Relaxed structures from a DFT study of Mg on Si's site at the Si core of the basal 90° Shockley partial in SiC (P63mc)

They can include metastable forms and reference structures, such as a clean host or a free molecule. Learned potentials proposed many of the starting structures, and made any amorphous part.

The defect in the dipole's cell (C448MgSi447, charge +2), relaxed in r2SCAN:
896
Lattice="19.5304 -20.1947 -1.4829 17.7455 20.1947 1.5496 0 0 12.3107" pbc="T T T"
C 7.008 -2.976 -0.083
Si 5.329 -2.252 -0.1
C 19.087 -17.971 -0.02
Si 20.892 -17.347 -0.025
C 20.976 -15.453 -0.003
C 15.68 -15.421 0.006
Si 17.459 -14.799 0.006
Si 22.772 -14.831 0
C 17.496 -12.906 0.021
C 22.811 -12.925 0.024
Si 15.737 -12.269 0.023
Si 21.039 -12.289 0.024
Si 26.387 -12.325 0.045
C 10.429 -10.407 0.028
C 15.736 -10.391 0.039
C 21.051 -10.392 0.04
C 26.397 -10.405 0.049
Si 13.964 -9.771 0.038
Si 19.272 -9.76 0.042
Si 24.618 -9.759 0.046
C 8.648 -7.945 0.006
Si 10.421 -7.349 0.039
C 31.804 -5.324 0.032
Si 6.933 -4.848 -0.031
Si 28.189 -4.616 0.043
C 33.703 -2.803 0.01
C 28.189 -2.639 0.029
Si 31.926 -2.162 0.002
C 13.943 -7.895 0.053
C 19.253 -7.862 0.057
C 24.615 -7.838 0.057
C 29.972 -7.838 0.051
Si 15.698 -7.255 0.06
Si 21.024 -7.234 0.059
Si 26.399 -7.199 0.058
C 10.413 -5.503 0.062
C 15.648 -5.372 0.081
C 20.976 -5.338 0.075
C 26.388 -5.27 0.066
Si 12.14 -4.814 0.083
Si 17.396 -4.727 0.082
Si 22.744 -4.701 0.077
C 12.086 -2.93 0.129
C 17.286 -2.833 0.101
C 22.643 -2.797 0.098
Si 15.486 -2.218 0.115
Si 20.805 -2.192 0.097
Si 26.296 -2.146 0.082
C 15.266 -0.333 0.142
C 20.608 -0.304 0.113
C 26.076 -0.224 0.129
Si 18.782 0.325 0.112
Si 24.051 0.413 0.101
Si 10.32 -2.405 0.156
Si 13.432 0.279 0.192
C 9.898 -0.573 0.452
C 8.309 -0.557 1.101
Si 7.889 -2.389 1.442
C 2.921 -0.318 1.421
Si 4.753 0.292 1.371
C 4.932 2.182 1.435
Si 6.775 2.764 1.44
Si 18.241 -17.33 1.524
C 23.652 -15.474 1.535
C 18.322 -15.441 1.54
Si 14.834 -14.769 1.548
Si 20.107 -14.812 1.54
Si 7.766 -7.343 1.539
C 7.778 -5.489 1.522
C 4.431 -2.873 1.451
Si 2.706 -2.213 1.457
Si 34.653 -2.187 1.541
C 34.845 -0.291 1.511
Si 36.665 0.334 1.515
Si 31.373 0.406 1.521
C 31.557 2.284 1.544
Si 33.348 2.889 1.541
Si 28.198 3.043 1.538
C 6.817 4.672 1.495
Si 10.43 10.424 1.543
C 15.797 12.309 1.533
C 21.099 12.286 1.535
Si 17.582 12.933 1.531
Si 22.87 12.893 1.536
Si 12.24 12.963 1.53
C 17.638 14.826 1.512
C 22.906 14.767 1.514
Si 14.088 15.484 1.512
Si 19.43 15.454 1.506
C 19.543 17.351 1.477
Si 17.799 17.996 1.482
C 25.485 -12.951 1.577
C 14.853 -12.89 1.561
C 20.148 -12.914 1.559
Si 13.092 -12.259 1.563
Si 18.382 -12.281 1.562
Si 23.71 -12.302 1.568
C 13.088 -10.398 1.574
C 18.388 -10.392 1.578
C 23.724 -10.395 1.581
Si 11.314 -9.796 1.57
Si 16.614 -9.76 1.58
Si 21.942 -9.759 1.581
Si 27.291 -9.763 1.591
C 11.303 -7.938 1.579
C 16.59 -7.871 1.596
C 21.931 -7.851 1.595
C 27.296 -7.832 1.595
Si 13.055 -7.291 1.594
Si 18.354 -7.242 1.599
Si 23.71 -7.219 1.598
Si 29.082 -7.197 1.59
C 13.021 -5.419 1.618
C 18.301 -5.353 1.616
C 23.676 -5.31 1.611
C 29.095 -5.261 1.585
Si 9.541 -4.913 1.602
Si 14.754 -4.749 1.624
Si 20.058 -4.717 1.617
Si 25.459 -4.664 1.612
Si 30.926 -4.684 1.574
C 19.947 -2.82 1.632
C 30.991 -2.779 1.557
C 25.396 -2.737 1.63
Si 18.132 -2.203 1.639
Si 23.526 -2.175 1.632
Si 29.2 -2.124 1.591
Si 21.45 0.348 1.643
C 10.512 2.084 1.647
C 15.948 2.202 1.64
C 21.274 2.232 1.622
C 26.449 2.386 1.619
Si 12.306 2.767 1.643
Si 17.707 2.839 1.626
Si 22.997 2.896 1.62
C 12.239 4.669 1.601
C 17.621 4.726 1.601
C 22.933 4.767 1.595
C 28.172 4.883 1.585
Si 8.625 5.28 1.56
Si 14.022 5.329 1.598
Si 19.381 5.37 1.595
Si 24.672 5.44 1.588
Si 29.948 5.466 1.559
C 8.635 7.212 1.554
C 13.994 7.236 1.575
C 19.342 7.259 1.577
C 24.649 7.303 1.575
C 29.953 7.329 1.573
Si 12.204 7.857 1.568
Si 17.558 7.881 1.574
Si 22.871 7.902 1.574
Si 28.181 7.935 1.573
C 12.207 9.771 1.55
C 17.551 9.771 1.556
C 22.858 9.77 1.561
Si 15.775 10.406 1.551
Si 21.088 10.401 1.555
Si 26.397 10.39 1.567
C 9.557 -3.084 1.666
C 14.656 -2.857 1.653
Si 12.869 -2.258 1.677
C 17.938 -0.316 1.651
C 23.328 -0.277 1.657
C 29.528 -0.297 1.666
Si 16.114 0.31 1.67
Si 26.519 0.591 1.709
C 12.583 -0.376 1.758
Si 10.706 0.186 1.891
Si 7.489 0.207 2.75
C 5.613 -0.359 2.882
Si 6.932 -4.848 3.046
C 7.008 -2.976 2.995
Si 5.328 -2.252 2.978
C 32.227 -0.266 3.039
Si 2.063 0.321 2.969
C 7.683 2.103 2.969
C 2.231 2.212 2.991
Si 4.05 2.823 2.982
Si 5.927 5.326 3.035
C 20.285 14.81 3.049
Si 22.067 15.425 3.044
Si 16.772 15.465 3.047
C 16.879 17.365 3.025
C 19.095 -17.97 3.06
Si 20.897 -17.346 3.054
C 20.978 -15.452 3.075
C 15.686 -15.42 3.083
Si 17.464 -14.797 3.083
Si 22.773 -14.83 3.078
C 17.497 -12.905 3.098
C 22.812 -12.925 3.102
Si 15.737 -12.269 3.102
Si 21.04 -12.288 3.101
Si 26.387 -12.325 3.123
C 10.429 -10.403 3.107
C 15.736 -10.392 3.115
C 21.052 -10.391 3.117
C 26.398 -10.405 3.127
Si 13.964 -9.77 3.116
Si 19.273 -9.76 3.119
Si 24.618 -9.759 3.124
C 8.647 -7.944 3.084
C 13.943 -7.894 3.131
C 19.253 -7.862 3.135
C 24.615 -7.839 3.135
C 29.974 -7.839 3.131
Si 10.421 -7.349 3.117
Si 15.698 -7.254 3.138
Si 21.025 -7.234 3.137
Si 26.399 -7.199 3.136
C 10.413 -5.502 3.14
C 26.387 -5.273 3.145
C 31.812 -5.328 3.115
Si 28.189 -4.626 3.131
C 33.728 -2.815 3.09
C 28.187 -2.668 3.126
Si 31.965 -2.165 3.083
Si 34.035 0.352 3.057
Si 29.092 0.581 3.106
C 34.194 2.241 3.075
C 28.986 2.387 3.11
Si 9.545 2.689 3.139
Si 30.783 2.963 3.094
C 9.527 4.622 3.117
C 14.94 4.708 3.142
C 20.284 4.739 3.136
C 25.555 4.839 3.13
C 30.802 4.823 3.1
Si 11.321 5.291 3.13
Si 16.711 5.354 3.136
Si 22.032 5.391 3.133
Si 27.304 5.495 3.113
C 11.311 7.214 3.109
C 16.674 7.251 3.115
C 21.999 7.271 3.115
C 27.294 7.345 3.114
Si 9.53 7.855 3.094
Si 14.885 7.87 3.111
Si 20.22 7.889 3.112
Si 25.52 7.928 3.113
C 9.537 9.779 3.082
C 14.883 9.77 3.093
C 20.208 9.77 3.096
C 25.51 9.782 3.106
Si 13.105 10.409 3.087
Si 18.437 10.406 3.091
Si 23.736 10.395 3.098
C 13.125 12.323 3.072
C 18.455 12.301 3.072
C 23.738 12.265 3.08
Si 14.918 12.941 3.069
Si 20.232 12.922 3.07
C 14.968 14.841 3.052
C 15.648 -5.371 3.158
C 20.977 -5.338 3.151
Si 12.14 -4.814 3.161
Si 17.395 -4.727 3.159
Si 22.745 -4.7 3.152
C 12.085 -2.93 3.207
C 17.285 -2.834 3.177
C 22.645 -2.796 3.163
Si 10.32 -2.405 3.234
Si 15.486 -2.218 3.192
Si 20.809 -2.193 3.168
Si 26.306 -2.127 3.178
C 15.266 -0.333 3.218
C 20.618 -0.304 3.175
Si 18.787 0.326 3.181
Si 24.1 0.412 3.214
C 13.251 2.17 3.194
C 18.62 2.216 3.165
C 23.891 2.275 3.163
Si 15.024 2.817 3.175
Si 20.365 2.857 3.158
Si 25.586 2.994 3.18
C 26.106 -0.212 3.28
Si 13.432 0.279 3.269
C 9.898 -0.573 3.53
C 8.308 -0.557 4.179
Si 4.752 0.292 4.449
C 4.43 -2.873 4.529
Si 7.888 -2.389 4.52
Si 2.705 -2.213 4.536
C 2.918 -0.318 4.5
C 4.931 2.182 4.513
Si 6.774 2.764 4.518
C 17.99 19.892 4.535
Si 18.245 -17.33 4.604
C 23.652 -15.474 4.613
C 18.324 -15.44 4.618
Si 14.836 -14.766 4.625
Si 20.108 -14.812 4.618
C 14.856 -12.887 4.638
C 20.148 -12.913 4.637
Si 13.093 -12.259 4.641
Si 18.382 -12.28 4.64
Si 23.71 -12.302 4.646
Si 11.315 -9.794 4.649
Si 7.765 -7.342 4.617
C 7.778 -5.489 4.6
C 31.004 -2.774 4.635
Si 34.666 -2.19 4.623
Si 29.225 -2.092 4.633
C 34.872 -0.293 4.599
C 29.674 -0.216 4.583
Si 36.679 0.334 4.598
Si 31.473 0.388 4.599
C 31.589 2.278 4.621
Si 33.37 2.891 4.621
C 6.817 4.672 4.573
C 28.178 4.887 4.643
Si 8.625 5.28 4.638
Si 29.949 5.47 4.643
C 8.635 7.212 4.632
C 29.953 7.332 4.65
Si 12.205 7.857 4.646
C 12.208 9.771 4.628
C 17.551 9.771 4.633
C 22.856 9.772 4.638
Si 10.43 10.423 4.621
Si 15.776 10.405 4.628
Si 21.087 10.403 4.632
Si 26.397 10.392 4.645
C 15.797 12.309 4.611
C 21.098 12.287 4.613
Si 17.582 12.932 4.608
Si 22.869 12.893 4.614
Si 12.243 12.96 4.61
C 17.639 14.825 4.589
C 22.905 14.768 4.591
Si 14.098 15.478 4.592
Si 19.43 15.454 4.583
C 19.545 17.351 4.553
Si 17.801 17.995 4.558
C 25.485 -12.951 4.654
C 13.088 -10.397 4.652
C 18.388 -10.392 4.655
C 23.724 -10.394 4.659
Si 16.614 -9.761 4.657
Si 21.942 -9.759 4.659
Si 27.291 -9.762 4.669
C 11.303 -7.936 4.657
C 16.59 -7.871 4.673
C 21.93 -7.852 4.673
C 27.296 -7.831 4.673
Si 13.055 -7.291 4.671
Si 18.354 -7.242 4.676
Si 23.708 -7.219 4.675
Si 29.083 -7.196 4.671
C 13.022 -5.419 4.696
C 18.301 -5.353 4.693
C 23.672 -5.312 4.687
C 29.098 -5.261 4.666
Si 9.541 -4.912 4.68
Si 14.755 -4.749 4.702
Si 20.058 -4.716 4.693
Si 25.452 -4.66 4.687
Si 30.93 -4.682 4.654
C 9.557 -3.084 4.744
C 14.657 -2.857 4.73
C 19.948 -2.819 4.705
C 25.376 -2.743 4.699
Si 18.133 -2.202 4.714
Si 23.513 -2.17 4.704
C 17.94 -0.316 4.722
C 23.288 -0.28 4.723
Si 16.116 0.31 4.745
Si 21.446 0.346 4.712
C 10.512 2.084 4.725
C 15.948 2.202 4.716
C 21.263 2.231 4.697
C 26.437 2.401 4.714
Si 12.306 2.767 4.721
Si 17.707 2.839 4.702
Si 22.989 2.891 4.704
Si 28.165 3.054 4.663
C 12.239 4.669 4.678
C 17.621 4.726 4.677
C 22.927 4.766 4.673
Si 14.022 5.328 4.675
Si 19.381 5.369 4.672
Si 24.662 5.448 4.668
C 13.994 7.236 4.653
C 19.343 7.259 4.654
C 24.644 7.31 4.652
Si 17.559 7.881 4.651
Si 22.868 7.905 4.652
Si 28.181 7.941 4.652
Si 12.87 -2.258 4.754
C 12.583 -0.376 4.836
Si 10.707 0.186 4.968
Si 26.681 0.574 4.957
Si 7.489 0.207 5.827
C 5.613 -0.359 5.96
Si 28.847 0.574 6.005
C 7.683 2.103 6.047
C 19.091 -17.97 6.143
Si 20.894 -17.346 6.134
Si 6.932 -4.848 6.124
C 7.008 -2.976 6.072
Si 5.328 -2.252 6.056
C 32.26 -0.274 6.129
Si 2.063 0.321 6.051
Si 34.049 0.35 6.143
C 2.231 2.212 6.072
Si 4.05 2.824 6.061
Si 5.927 5.326 6.113
Si 14.919 12.939 6.148
Si 20.231 12.922 6.148
C 14.973 14.837 6.132
C 20.284 14.81 6.127
Si 22.066 15.426 6.122
Si 16.776 15.463 6.126
C 16.888 17.362 6.105
C 20.977 -15.453 6.154
C 15.685 -15.422 6.159
Si 17.461 -14.798 6.16
Si 22.772 -14.831 6.156
C 17.497 -12.906 6.176
C 22.811 -12.925 6.179
Si 15.737 -12.269 6.18
Si 21.04 -12.289 6.179
Si 26.387 -12.325 6.2
C 10.429 -10.405 6.184
C 15.736 -10.392 6.193
C 21.051 -10.393 6.195
C 26.397 -10.405 6.205
Si 13.964 -9.771 6.194
Si 19.272 -9.76 6.197
Si 24.618 -9.758 6.201
C 8.647 -7.944 6.162
C 13.943 -7.894 6.209
C 19.252 -7.862 6.212
C 24.615 -7.837 6.212
C 29.975 -7.841 6.209
Si 10.421 -7.349 6.195
Si 15.698 -7.254 6.215
Si 21.023 -7.234 6.214
Si 26.399 -7.196 6.213
C 10.413 -5.502 6.218
C 15.649 -5.371 6.236
C 20.973 -5.338 6.228
C 26.384 -5.267 6.22
C 31.812 -5.327 6.194
Si 12.14 -4.814 6.239
Si 17.396 -4.726 6.236
Si 22.741 -4.7 6.228
Si 28.181 -4.602 6.197
C 22.635 -2.798 6.238
C 33.733 -2.819 6.168
C 28.17 -2.615 6.173
Si 20.803 -2.19 6.243
Si 31.973 -2.166 6.166
C 20.604 -0.303 6.248
C 18.615 2.215 6.243
C 34.203 2.24 6.155
C 23.868 2.264 6.241
C 29.014 2.417 6.164
Si 9.545 2.689 6.216
Si 20.359 2.856 6.235
Si 25.558 2.997 6.237
Si 30.776 2.961 6.164
C 9.527 4.622 6.195
C 14.94 4.708 6.219
C 20.281 4.739 6.214
C 25.544 4.848 6.206
C 30.812 4.827 6.172
Si 11.321 5.291 6.208
Si 16.712 5.353 6.213
Si 22.029 5.392 6.21
Si 27.298 5.491 6.185
C 11.311 7.214 6.186
C 16.674 7.251 6.193
C 21.998 7.273 6.193
C 27.294 7.342 6.187
Si 9.53 7.855 6.171
Si 14.886 7.869 6.189
Si 20.219 7.889 6.19
Si 25.519 7.928 6.191
C 9.537 9.778 6.16
C 14.883 9.769 6.171
C 20.207 9.77 6.174
C 25.51 9.782 6.184
Si 13.105 10.408 6.165
Si 18.436 10.406 6.169
Si 23.736 10.395 6.175
C 13.126 12.321 6.151
C 18.455 12.301 6.15
C 23.738 12.265 6.158
C 12.086 -2.93 6.284
C 17.288 -2.832 6.254
Si 10.32 -2.405 6.311
Si 15.487 -2.217 6.27
Si 26.235 -2.094 6.253
C 15.268 -0.333 6.295
Si 13.433 0.279 6.346
Si 18.782 0.325 6.256
Si 24.053 0.375 6.296
C 13.252 2.17 6.271
Si 15.024 2.817 6.252
C 25.831 -0.233 6.374
C 9.898 -0.573 6.607
C 8.309 -0.557 7.257
C 29.629 -0.209 7.502
Si 4.752 0.292 7.528
C 4.43 -2.873 7.608
Si 7.888 -2.389 7.598
Si 2.706 -2.213 7.615
C 2.919 -0.318 7.58
Si 31.407 0.385 7.634
C 4.932 2.182 7.591
Si 6.775 2.764 7.596
C 19.546 17.351 7.633
Si 17.802 17.995 7.64
C 17.989 19.892 7.623
Si 18.232 -17.332 7.683
C 23.651 -15.475 7.691
C 18.319 -15.442 7.696
Si 14.83 -14.77 7.7
Si 20.105 -14.814 7.696
C 25.485 -12.951 7.732
C 14.854 -12.89 7.715
C 20.147 -12.914 7.714
Si 13.092 -12.261 7.717
Si 18.382 -12.282 7.718
Si 23.71 -12.302 7.723
C 13.088 -10.399 7.729
C 18.388 -10.393 7.733
C 23.723 -10.395 7.736
Si 11.314 -9.797 7.726
Si 16.614 -9.76 7.735
Si 21.941 -9.76 7.737
Si 27.29 -9.762 7.746
C 11.303 -7.938 7.734
C 27.295 -7.831 7.75
Si 7.766 -7.343 7.694
Si 13.055 -7.291 7.749
Si 29.08 -7.192 7.744
C 7.778 -5.49 7.678
C 29.092 -5.256 7.733
Si 30.922 -4.675 7.728
C 30.989 -2.77 7.706
Si 34.659 -2.189 7.705
Si 29.206 -2.068 7.678
C 34.855 -0.292 7.696
Si 36.67 0.334 7.686
C 31.583 2.274 7.686
Si 33.359 2.887 7.694
Si 28.163 3.05 7.705
C 6.817 4.672 7.651
C 28.175 4.887 7.711
Si 8.625 5.28 7.716
Si 24.66 5.448 7.743
Si 29.948 5.468 7.713
C 8.635 7.212 7.71
C 13.994 7.236 7.731
C 19.343 7.259 7.732
C 24.643 7.311 7.733
C 29.953 7.331 7.725
Si 12.205 7.856 7.723
Si 17.559 7.881 7.729
Si 22.868 7.905 7.73
Si 28.18 7.938 7.727
C 12.208 9.77 7.706
C 17.551 9.771 7.711
C 22.855 9.772 7.716
Si 10.431 10.423 7.699
Si 15.776 10.405 7.707
Si 21.087 10.403 7.71
Si 26.397 10.391 7.722
C 15.798 12.308 7.69
C 21.097 12.287 7.691
Si 17.582 12.932 7.687
Si 22.869 12.893 7.692
Si 12.243 12.961 7.689
C 17.639 14.825 7.669
C 22.905 14.768 7.669
Si 14.1 15.476 7.67
Si 19.431 15.454 7.662
C 16.59 -7.871 7.751
C 21.927 -7.854 7.751
Si 18.354 -7.242 7.754
Si 23.705 -7.222 7.753
C 13.022 -5.419 7.773
C 18.301 -5.352 7.771
C 23.665 -5.317 7.764
Si 9.541 -4.913 7.758
Si 14.755 -4.749 7.779
Si 20.058 -4.715 7.771
Si 25.442 -4.669 7.762
C 9.557 -3.084 7.822
C 14.658 -2.856 7.808
C 19.949 -2.818 7.785
C 25.348 -2.763 7.778
Si 12.871 -2.258 7.832
Si 18.134 -2.201 7.793
Si 23.488 -2.169 7.784
C 17.94 -0.315 7.803
C 23.212 -0.284 7.809
Si 16.116 0.31 7.824
Si 21.415 0.342 7.797
C 10.513 2.084 7.803
C 15.947 2.202 7.795
C 21.253 2.231 7.778
C 26.424 2.405 7.759
Si 12.307 2.767 7.798
Si 17.705 2.839 7.781
Si 22.98 2.89 7.77
C 12.24 4.669 7.756
C 17.62 4.726 7.756
C 22.923 4.767 7.752
Si 14.023 5.328 7.753
Si 19.38 5.369 7.75
C 12.585 -0.376 7.913
Si 26.615 0.557 7.918
Si 10.707 0.186 8.046
Si 7.49 0.207 8.905
Si 28.793 0.549 8.932
C 5.614 -0.359 9.037
Si 5.329 -2.252 9.134
Si 2.062 0.321 9.13
C 7.683 2.103 9.124
Si 4.049 2.823 9.139
C 19.084 -17.971 9.218
Si 20.891 -17.347 9.211
C 20.975 -15.454 9.231
C 15.677 -15.423 9.237
Si 17.456 -14.8 9.237
Si 22.771 -14.831 9.234
C 8.648 -7.945 9.24
Si 6.933 -4.848 9.202
C 7.008 -2.976 9.15
C 33.712 -2.808 9.245
C 28.139 -2.65 9.224
Si 31.941 -2.156 9.242
C 32.162 -0.26 9.216
Si 33.995 0.354 9.229
C 2.23 2.211 9.15
C 34.183 2.24 9.236
C 28.997 2.39 9.208
Si 30.756 2.953 9.221
C 30.805 4.822 9.244
Si 5.927 5.326 9.191
Si 9.53 7.855 9.249
C 9.536 9.778 9.238
C 14.883 9.769 9.249
Si 13.105 10.409 9.244
Si 18.437 10.406 9.247
C 13.126 12.323 9.23
C 18.455 12.301 9.229
C 23.738 12.265 9.235
Si 14.919 12.94 9.227
Si 20.232 12.922 9.226
C 14.971 14.839 9.213
C 20.285 14.81 9.205
Si 22.067 15.426 9.2
Si 16.774 15.464 9.205
C 16.883 17.364 9.185
C 17.495 -12.907 9.253
C 22.81 -12.925 9.257
Si 15.736 -12.269 9.256
Si 21.039 -12.29 9.257
Si 26.387 -12.325 9.278
C 10.429 -10.408 9.262
C 15.736 -10.391 9.27
C 21.051 -10.393 9.273
C 26.397 -10.405 9.282
Si 13.964 -9.772 9.271
Si 19.272 -9.761 9.275
Si 24.617 -9.76 9.279
C 13.943 -7.895 9.286
C 19.252 -7.863 9.29
C 24.612 -7.841 9.289
C 29.972 -7.837 9.284
Si 10.421 -7.349 9.272
Si 15.698 -7.255 9.293
Si 21.023 -7.235 9.292
Si 26.395 -7.2 9.29
C 10.413 -5.503 9.295
C 15.649 -5.371 9.314
C 20.973 -5.339 9.307
C 26.376 -5.277 9.296
C 31.805 -5.322 9.27
Si 12.14 -4.814 9.316
Si 17.396 -4.726 9.315
Si 22.74 -4.702 9.309
Si 28.169 -4.613 9.262
C 17.288 -2.832 9.333
C 22.634 -2.8 9.328
Si 15.487 -2.217 9.348
Si 20.8 -2.19 9.328
Si 26.227 -2.126 9.308
C 20.594 -0.303 9.342
Si 18.777 0.325 9.343
Si 24.008 0.381 9.341
C 13.252 2.17 9.35
C 18.614 2.216 9.324
C 23.871 2.267 9.313
Si 9.545 2.689 9.294
Si 15.024 2.817 9.331
Si 20.358 2.857 9.314
Si 25.568 2.994 9.278
C 9.528 4.622 9.273
C 14.94 4.708 9.297
C 20.281 4.739 9.294
C 25.548 4.841 9.283
Si 11.321 5.291 9.286
Si 16.712 5.353 9.291
Si 22.029 5.392 9.287
Si 27.303 5.487 9.257
C 11.311 7.214 9.264
C 16.674 7.251 9.271
C 21.998 7.273 9.272
C 27.294 7.34 9.263
Si 14.885 7.869 9.267
Si 20.219 7.889 9.269
Si 25.521 7.927 9.268
C 20.207 9.77 9.252
C 25.51 9.782 9.262
Si 23.736 10.395 9.253
C 12.086 -2.93 9.361
Si 10.32 -2.405 9.389
C 15.268 -0.332 9.374
C 25.797 -0.253 9.381
Si 13.434 0.279 9.425
C 9.899 -0.573 9.685
C 8.309 -0.557 10.334
C 29.39 -0.26 10.469
Si 4.753 0.292 10.605
C 4.431 -2.873 10.685
Si 7.889 -2.389 10.675
Si 2.706 -2.213 10.692
Si 29.155 -2.091 10.728
C 2.921 -0.318 10.657
Si 31.277 0.417 10.718
C 4.932 2.182 10.668
Si 6.775 2.764 10.673
C 6.817 4.672 10.728
C 17.638 14.826 10.747
C 22.906 14.767 10.747
Si 14.091 15.483 10.746
Si 19.43 15.454 10.74
C 19.544 17.351 10.712
Si 17.8 17.995 10.718
C 17.987 19.892 10.703
Si 18.228 -17.333 10.758
C 23.651 -15.475 10.768
C 18.316 -15.442 10.773
Si 14.832 -14.762 10.779
Si 20.104 -14.814 10.773
C 25.485 -12.951 10.81
C 14.858 -12.884 10.793
C 20.146 -12.915 10.792
Si 13.093 -12.263 10.794
Si 18.381 -12.282 10.795
Si 23.71 -12.303 10.801
C 13.088 -10.4 10.807
C 18.387 -10.393 10.811
C 23.723 -10.395 10.814
Si 11.314 -9.797 10.803
Si 16.614 -9.761 10.813
Si 21.941 -9.76 10.815
Si 27.29 -9.762 10.824
C 11.303 -7.938 10.812
C 16.59 -7.872 10.829
C 21.929 -7.853 10.829
C 27.294 -7.832 10.827
Si 7.766 -7.343 10.772
Si 13.055 -7.291 10.827
Si 18.354 -7.242 10.832
Si 23.706 -7.222 10.831
Si 29.078 -7.192 10.821
C 7.778 -5.49 10.755
C 18.301 -5.353 10.85
C 23.669 -5.315 10.844
C 29.086 -5.255 10.808
Si 9.542 -4.913 10.835
Si 25.45 -4.67 10.843
Si 30.912 -4.672 10.803
C 30.962 -2.759 10.781
Si 34.648 -2.186 10.779
C 34.834 -0.29 10.765
Si 36.659 0.334 10.759
Si 26.478 0.56 10.829
C 31.543 2.286 10.769
C 26.45 2.368 10.82
Si 22.987 2.896 10.842
Si 33.334 2.886 10.772
Si 28.205 3.02 10.789
C 12.239 4.669 10.834
C 17.62 4.726 10.835
C 22.928 4.768 10.83
C 28.172 4.872 10.777
Si 8.625 5.28 10.794
Si 14.022 5.328 10.831
Si 19.38 5.369 10.829
Si 24.667 5.444 10.819
Si 29.948 5.46 10.79
C 8.634 7.212 10.787
C 13.994 7.236 10.808
C 19.342 7.259 10.81
C 24.647 7.306 10.811
C 29.952 7.326 10.802
Si 12.204 7.857 10.801
Si 17.559 7.881 10.807
Si 22.87 7.903 10.808
Si 28.181 7.933 10.804
C 12.207 9.771 10.784
C 17.551 9.771 10.789
C 22.857 9.771 10.794
Si 10.43 10.425 10.776
Si 15.776 10.406 10.785
Si 21.088 10.402 10.788
Si 26.398 10.39 10.8
C 15.798 12.309 10.768
C 21.098 12.286 10.769
Si 17.582 12.932 10.765
Si 22.87 12.893 10.769
Si 12.24 12.964 10.766
C 13.021 -5.419 10.851
Si 14.755 -4.749 10.857
Si 20.058 -4.716 10.851
C 9.557 -3.084 10.899
C 14.657 -2.857 10.886
C 19.948 -2.819 10.868
C 25.37 -2.754 10.867
Si 12.87 -2.258 10.909
Si 18.133 -2.202 10.873
Si 23.502 -2.174 10.868
C 17.938 -0.315 10.887
C 23.249 -0.281 10.898
Si 16.114 0.31 10.905
Si 21.422 0.344 10.883
C 10.513 2.084 10.88
C 15.947 2.202 10.874
C 21.262 2.232 10.858
Si 12.307 2.767 10.876
Si 17.706 2.839 10.86
C 12.584 -0.376 10.991
Si 10.707 0.186 11.123
Si 7.49 0.207 11.982
C 5.615 -0.36 12.114
Si 2.062 0.321 12.203
C 7.683 2.103 12.202
C 2.23 2.211 12.225
Si 4.05 2.823 12.215
C 32.113 -0.259 12.27
Si 33.98 0.356 12.292
Mg 28.783 0.476 12.269
C 34.173 2.24 12.309
C 28.988 2.502 12.329
Si 30.731 2.969 12.316
C 30.816 4.839 12.33
Si 5.927 5.326 12.268
Si 27.317 5.474 12.337
C 11.311 7.214 12.342
C 16.674 7.251 12.349
C 21.999 7.271 12.349
C 27.299 7.33 12.343
Si 9.53 7.855 12.326
Si 14.885 7.87 12.344
Si 20.22 7.889 12.346
Si 25.525 7.923 12.346
C 9.536 9.779 12.315
C 14.882 9.769 12.326
C 20.208 9.77 12.33
C 25.512 9.778 12.34
Si 13.105 10.409 12.32
Si 18.437 10.406 12.325
Si 23.738 10.393 12.331
C 13.125 12.323 12.306
C 18.456 12.301 12.306
C 23.739 12.263 12.313
Si 14.917 12.942 12.303
Si 20.232 12.921 12.304
C 14.967 14.843 12.288
C 20.285 14.81 12.282
Si 22.067 15.425 12.277
Si 16.771 15.466 12.282
C 16.876 17.367 12.261
C 13.251 2.17 12.427
C 18.619 2.216 12.402
C 23.891 2.276 12.388
Si 9.545 2.689 12.371
Si 15.023 2.817 12.409
Si 20.363 2.858 12.392
Si 25.591 2.985 12.37
C 9.528 4.622 12.35
C 14.94 4.708 12.375
C 20.284 4.739 12.372
C 25.562 4.828 12.357
Si 11.321 5.291 12.363
Si 16.711 5.354 12.369
Si 22.032 5.392 12.365
C 17.988 19.891 13.772
